DFT results

| formula | symmetry | case | functional | remark | result |
|---|---|---|---|---|---|
| Nb-Au compound NbAu₄ | #139 | - | SevenNet-l3i5 (machine-learned potential) | - | elastic stiffness constant C44 7.73 GPa; Hill-averaged Poisson ratio 0.477 |
| InGaZnO₄ (indium gallium zinc oxide) | #160 | +3% biaxial strain in the (11-20) plane, other dimensions held | DFT-PBEsol | doubtful: two programs disagree under PBEsol | elastic strain energy 22.51 meV/atom |